Y4Rh3Bi8 [#115], neutral Y antisite on the Rh site (Y_Rh) (site 2 of 3), 30-atom supercell; HSE06; near-Fermi-level density of states (DOS, window half-width ≈ 0.4 eV): 0.501 states/eV per atom
MgY2Sc, (110)-cut slab, thickness of about 7 Å, with substitution of the outermost Mg by Al; HSE06; near-Fermi-level density of states (DOS, window half-width ≈ 0.2 eV): 0.641 states/eV per atom
Ti3MoC3 [#63]; PBEsol; calculated band gap: 0.00 eV
Ti2Pd2InBi [#122], (110) face, 6.6 Å thick film; r2SCAN; calculated band gap: 0.00 eV
AgCu [#129]; PET-MAD-S 1.6 (machine-learned potential); volume per atom: 14.4 Å^3/atom
Ba2AuAs [#225]; HSE06; calculated band gap: 0.92 eV
SrMgHfPt2 [I-4m2], (100) surface, 6.5 Å film; LDA; work function Φ: 3.11 eV
NpS2 [#129], (001) face, 7.5 Å thick film; LDA (remark: doubtful: it includes the strain energy of another functional's geometry); surface energy: 0.79 J/m²
CuAlSeTe [#9], Cl at the Te position (Cl_Te), 1-in-8 replacement; PBEsol; calculated largest energy gap near the Fermi level: 0.902 eV; calculated E_gap (HOMO-LUMO): 0.000 eV
ThPt2B2C [#139], (100) face, 5.7 Å thick film; HSE06; calculated band gap: 0.00 eV; vs experimental value: bulk ThPt2B2C (LuNi2B2C type, I4/mmm): band gap 0 eV (a metal, no gap)
Pr2BiO2 [I4/mmm], (100) surface, 5.9 Å film; SevenNet-0 (machine-learned potential); surface energy: 0.65 J/m²
Y4ZnN3 [#194], neutral N vacancy defect (Vac_N) (site 1 of 2), 48-atom simulation cell, with respect to the elemental phases; r2SCAN+D3(BJ) (remark: doubtful: it includes the strain energy of another functional's geometry); formation energy E_f: 4.26 eV